DFT results

1. In-Zn-O in the amorphous phase (In:Zn at. ratio 1:1), In atom (bonded to 6 O; 2.62 Å from the defect) at interstitial H (charge -1; as a hydroxyl; nearest metals Zn at 2.3 Å, In at 2.5 Å, In at 2.6 Å, In at 2.8 Å and In at 2.8 Å): r2SCAN (remark: not checked against measurements; a learned potential made the glass; metals trap two of the electrons, and in HSE06 such forms are almost never as stable as charge +1; includes a lasting rearrangement of the glass; without the cell's charged background, about 0.2 eV higher per unit of positive charge; with the core hole its sign may differ) initial-state In 1s core-level shift (CLS) from the mean In binding energy in the defect-free film -0.11 eV, initial-state In 1s core-level binding energy shift relative to the same atom in the defect-free structure -0.23 eV
2. bare amorphous HfO2, etch step HCl(g) → Cl (on 1 Hf) + H (on 1 O) (HCl splitting its H-Cl bond, starting over Hf and O), 1.19 nm² cell: rev-vdW-DF2//r2SCAN+rVV10 (remark: not checked against measurements; one patch of a glass that a learned potential made) adsorption energy before reaction (negative if bound) -0.29 eV, energy change from the separated reactants to the product -1.96 eV